First-principles data

According to HSE06 hybrid DFT, titanium-site iron in anatase TiO2 in I4_1/amd, tetragonal (charge 0, spin 2, about D2d symmetry, nucleus: Ti with 6 O at 1.89 to 2.01 Å, 3.78 Å from the atom with the most spin, mean of 4 alike) (remark: hardly checked against measurements for such a metal) has a ⁴⁷Ti isotropic hyperfine coupling constant of -0.42 MHz and a dipolar hyperfine constant T for ⁴⁷Ti (A∥ = a_iso + 2T) of -0.16 MHz.